Relaxed structures from a DFT study of Zr at the Σ3 (112)[1-10] symmetric tilt grain boundary in fcc Al

They can include metastable forms and reference structures, such as a clean host or a free molecule. Learned potentials proposed many of the starting structures, and made any amorphous part.

A slab (Al127Zr), relaxed in r2SCAN with the first 16 atoms held:
128
Lattice="5.6493 6.9189 0 -5.6493 6.9189 0 0 0 38.37" pbc="T T F"
Al -4.946 6.521 17.915
Al -2.121 6.521 17.915
Al 0.703 6.521 17.915
Al 3.528 6.521 17.915
Al -0.709 1.93 18.584
Al -3.533 8.849 18.584
Al -0.709 8.849 18.584
Al 2.116 8.849 18.584
Al -3.533 4.887 19.699
Al -0.709 4.887 19.699
Al 2.116 4.887 19.699
Al -0.709 11.806 19.699
Al -2.121 2.717 20.74
Al 0.703 2.718 20.74
Al -2.121 9.636 20.74
Al 0.703 9.636 20.74
Al 0.718 1.98 6.465
Al -2.104 8.898 6.468
Al 0.725 8.899 6.467
Al 3.546 8.9 6.463
Al -0.692 4.24 7.243
Al 2.131 4.238 7.246
Al -0.691 11.158 7.246
Al 2.133 11.159 7.243
Al -4.932 6.543 7.942
Al -2.108 6.544 7.942
Al 0.717 6.542 7.944
Al 3.542 6.543 7.944
Al -0.69 1.944 8.893
Al -3.515 8.863 8.895
Al -0.689 8.863 8.895
Al 2.136 8.865 8.893
Al -2.104 4.251 9.704
Al 0.721 4.253 9.705
Al -2.103 11.172 9.705
Al 0.721 11.172 9.704
Al -3.52 6.563 10.463
Al -0.695 6.563 10.464
Al 2.13 6.563 10.464
Al 4.953 6.563 10.464
Al 0.713 1.941 11.309
Al -2.109 8.861 11.308
Al 0.717 8.86 11.308
Al 3.54 8.86 11.308
Al -0.704 4.258 12.127
Al 2.121 4.26 12.126
Al -0.704 11.179 12.126
Al 2.12 11.178 12.126
Al -4.944 6.558 12.936
Al -2.12 6.558 12.933
Al 0.706 6.558 12.934
Al 3.53 6.558 12.935
Al -0.707 1.939 13.749
Al -3.531 8.857 13.749
Al -0.705 8.859 13.748
Al 2.12 8.858 13.748
Al -2.123 4.244 14.564
Al 0.703 4.245 14.568
Al -2.12 11.164 14.567
Al 0.703 11.163 14.565
Al -3.535 6.545 15.408
Al -0.71 6.545 15.407
Al 2.115 6.545 15.405
Al 4.94 6.546 15.409
Al 0.703 1.929 16.174
Al -2.122 8.847 16.173
Al 0.703 8.847 16.172
Al 3.527 8.848 16.172
Al -0.708 4.227 16.991
Al 2.117 4.227 16.991
Al -0.708 11.146 16.992
Al 2.116 11.147 16.99
Al -0.712 7.292 21.243
Al 2.108 7.293 21.234
Al 4.945 7.294 21.236
Al -3.526 7.294 21.251
Al -2.119 5.052 22.194
Al 0.702 5.054 22.187
Al 3.529 5.056 22.184
Al 0.709 11.972 22.189
Al -0.701 2.736 23.099
Al 2.122 2.733 23.099
Al -0.703 9.653 23.098
Al 2.118 9.658 23.099
Al -4.934 7.348 23.785
Al 0.708 7.347 23.779
Al -2.114 7.355 23.804
Al 3.535 7.354 23.757
Al -0.697 5.064 24.649
Al 2.13 5.062 24.624
Al -0.698 11.98 24.624
Al -3.518 5.063 24.653
Al 0.721 2.746 25.501
Al -2.107 2.76 25.506
Al -2.107 9.67 25.516
Al 0.712 9.665 25.505
Al 2.134 7.371 26.228
Al 4.952 7.37 26.228
Al -3.513 7.372 26.288
Al -0.693 7.368 26.29
Al 3.548 5.063 27.046
Al 0.742 5.041 27.084
Al -2.097 5.054 27.115
Al 0.707 11.957 27.092
Al -0.684 2.737 27.957
Al 2.152 2.745 27.998
Al -0.703 9.672 27.999
Al 2.136 9.658 27.958
Al -4.933 7.333 28.688
Al 0.737 7.335 28.682
Al 3.55 7.332 28.661
Al -2.098 7.392 28.767
Al -3.514 5.05 29.52
Al -0.675 5.049 29.519
Al 2.166 5.056 29.492
Al -0.705 11.972 29.496
Al -2.095 2.722 30.459
Al 0.685 2.682 30.45
Al 0.769 9.6 30.451
Zr -2.097 9.724 30.647
Al 2.136 7.359 31.115
Al 4.975 7.356 31.113
Al -3.519 7.281 31.187
Al -0.672 7.281 31.193
Al -2.09 4.969 31.948
Al 0.81 5.01 31.924
Al 0.656 11.93 31.921
Al 3.555 5.306 32.036

A slab (Al127Zr), relaxed in r2SCAN with the first 16 atoms held:
128
Lattice="5.6493 6.9189 0 -5.6493 6.9189 0 0 0 38.37" pbc="T T F"
Al -4.946 6.521 17.915
Al -2.121 6.521 17.915
Al 0.703 6.521 17.915
Al 3.528 6.521 17.915
Al -0.709 1.93 18.584
Al -3.533 8.849 18.584
Al -0.709 8.849 18.584
Al 2.116 8.849 18.584
Al -3.533 4.887 19.699
Al -0.709 4.887 19.699
Al 2.116 4.887 19.699
Al -0.709 11.806 19.699
Al -2.121 2.717 20.74
Al 0.703 2.718 20.74
Al -2.121 9.636 20.74
Al 0.703 9.636 20.74
Al 0.723 1.978 6.461
Al -2.1 8.898 6.465
Al 0.726 8.898 6.463
Al 3.549 8.897 6.462
Al -0.689 4.236 7.241
Al 2.136 4.237 7.238
Al -0.689 11.156 7.242
Al 2.136 11.156 7.24
Al -4.929 6.54 7.939
Al -2.105 6.541 7.941
Al 0.721 6.541 7.94
Al 3.544 6.54 7.939
Al -0.688 1.941 8.892
Al -3.512 8.861 8.891
Al -0.687 8.862 8.893
Al 2.138 8.862 8.891
Al 0.724 4.25 9.701
Al -2.101 4.251 9.702
Al -2.101 11.169 9.702
Al 0.724 11.171 9.702
Al -3.518 6.561 10.462
Al -0.693 6.562 10.464
Al 2.131 6.56 10.463
Al 4.957 6.56 10.462
Al 0.718 1.94 11.306
Al -2.108 8.858 11.307
Al 0.719 8.859 11.307
Al 3.543 8.859 11.307
Al -0.701 4.256 12.124
Al 2.123 4.256 12.125
Al -0.701 11.177 12.124
Al 2.124 11.176 12.124
Al -4.942 6.559 12.934
Al -2.116 6.558 12.934
Al 0.707 6.557 12.933
Al 3.532 6.557 12.935
Al -0.704 1.939 13.748
Al -3.529 8.857 13.748
Al -0.704 8.857 13.747
Al 2.122 8.857 13.748
Al -2.119 4.244 14.563
Al 0.704 4.243 14.564
Al -2.121 11.161 14.564
Al 0.704 11.163 14.563
Al -3.534 6.544 15.408
Al -0.71 6.545 15.405
Al 2.115 6.546 15.407
Al 4.939 6.547 15.406
Al 0.702 1.93 16.172
Al -2.121 8.848 16.172
Al 0.704 8.848 16.172
Al 3.527 8.848 16.172
Al -0.707 4.231 16.992
Al 2.118 4.227 16.99
Al -0.707 11.144 16.99
Al 2.118 11.145 16.989
Al -0.705 7.29 21.223
Al 2.113 7.296 21.241
Al 4.94 7.298 21.237
Al -3.527 7.297 21.25
Al -2.117 5.055 22.191
Al 0.701 5.055 22.191
Al 3.522 5.057 22.182
Al 0.706 11.978 22.18
Al -0.704 2.737 23.098
Al 2.119 2.736 23.094
Al -0.704 9.655 23.089
Al 2.122 9.655 23.096
Al -4.937 7.35 23.781
Al -2.112 7.348 23.789
Al 0.711 7.348 23.785
Al 3.534 7.351 23.777
Al -3.519 5.065 24.639
Al 2.125 5.063 24.636
Al -0.696 11.984 24.62
Al -0.701 5.066 24.658
Al -2.103 2.754 25.51
Al 0.714 2.753 25.512
Al -2.107 9.669 25.484
Al 0.717 9.669 25.485
Al -3.518 7.366 26.26
Al -0.694 7.366 26.281
Al 2.133 7.364 26.263
Al 4.956 7.373 26.258
Al 0.733 5.049 27.114
Al -2.105 5.054 27.121
Al 3.555 5.053 27.061
Al 0.718 11.974 27.064
Al 2.143 2.734 27.946
Al -0.687 9.659 27.912
Al 2.134 9.654 27.95
Al -0.686 2.757 27.984
Al -4.923 7.35 28.709
Al -2.093 7.346 28.739
Al 0.724 7.346 28.739
Al 3.559 7.349 28.711
Al -3.54 5.028 29.515
Al 2.18 5.028 29.507
Al -0.68 11.944 29.473
Al -0.682 5.058 29.562
Al -2.098 9.647 30.396
Al 0.731 9.648 30.396
Al -2.08 2.738 30.466
Al 0.709 2.733 30.467
Al -3.558 7.332 31.193
Al 2.196 7.329 31.181
Al 4.97 7.338 31.159
Zr -0.683 7.356 31.293
Al 0.824 5.029 31.944
Al 3.609 5.046 31.932
Al 0.687 11.959 31.939
Al -2.184 5.03 31.956
